Na$_2$Ir(OH)$_6$ [P$\bar{1}$, No. 2] | r2SCAN+rVV10 | calculated electronic band gap: 0.58 eV
K$_2$VO$_2$F$_3$ [Pnma, No. 62] | DFT (r2SCAN) | calculated electronic band gap: 3.41 eV
CuIn$_{0.125}$B$_{0.875}$Se$_2$ [I$\bar{4}$2d, No. 122], configurationally random alloy | hybrid DFT (HSE06) | calculated electronic band gap: 2.40 eV
AgGa$_{0.633}$Al$_{0.367}$O$_2$ [R$\bar{3}$m, No. 166], configurationally random alloy | hybrid DFT (HSE06) | calculated electronic band gap: 2.33 eV